Task: estimate the r²SCAN and r²SCAN+rVV10 result for Ag3Te4V (P-43m) (remark: signs depend on the cell's orientation).
Answer: optical-phonon contribution to the Pockels tensor element r41 -0.44 pm/V

Q: What does r²SCAN and r²SCAN+rVV10 give for Se4SrY2 (Pnma)?
A: The maximum polar-mode LO frequency ωLO is 258 cm⁻¹.

Q: What does PBEsol + spin-orbit coupling give for NTaZr (P4/nmm)?
A: The phonon cutoff energy is 73 meV.

Q: What does DFT (r2SCAN) give for O8Sr6Ta (Fm-3m) (evaluated at temperature T = 300 K)?
A: The force from third-order IFCs as % of that from second-order IFCs at classical thermal displacements is 21, the % of heat-carrying phonon scattering from 4ph processes is 8 and the coherences' conductivity κC as a percentage of total lattice thermal conductivity is 12.

Q: What does r²SCAN + spin-orbit coupling give for negative charge carriers (e⁻) in Ir3ScSi7 (R-3c) (remark: The undoped crystal's own electrons and holes change the coefficient by 10 μV/K or more up to 10²⁰ per cm³ at 300 K, up to 10²¹ at 600 K and up to 10²¹ at 900 K, and the second set's often at heavier doping and lower temperature too. Those values hang on the overlap, and on giving electrons and holes the same relaxation time. HSE06 gives these bands no gap)?
A: The S (600 K, doping 1e+18 cm⁻³) is -41 μV/K, the S (600 K, doping 1e+19 cm⁻³) is -43 μV/K, the S (600 K, doping 1e+20 cm⁻³) is -62 μV/K and the S (600 K, doping 1e+21 cm⁻³) is -63 μV/K.

Q: What does DFT (r2SCAN) give for GaO6Sc3 (R-3)?
A: The average linear thermal expansivity at T = 300 K is 6.8 ppm/K, the average linear thermal expansion coefficient between 300 and 1000 K is 8.3 ppm/K, the full-QHA average linear expansion coefficient α at 300 K is 7.0 ppm/K, the average Gruneisen parameter at 300 K is 1.37, the thermal pressure coefficient at 300 K is 3.8 MPa/K and the zero-point volume expansion is 0.76 % of volume.

Task: estimate the DFT (r2SCAN) result for fluorite-type platinum dialuminide (Fm-3m).
Answer: highest lattice vibrational frequency 330 cm⁻¹, mean vibrational frequency 210 cm⁻¹, Debye temperature from the mean lattice vibrational frequency 404 K, maximum phonon gap width Δω_max 68 cm⁻¹, ZPE 39.1 meV atom⁻¹ and specific heat at constant volume at 298 K 0.273 J/g·K

Q: What does DFT (r2SCAN) give for holmium aluminium borate (HoAl3(BO3)4) (R32) (remark: signs depend on the cell's orientation)?
A: The piezoelectric coefficient d11 is 5.5 pC/N and the piezoelectric coefficient d14 is -8.2 pC/N.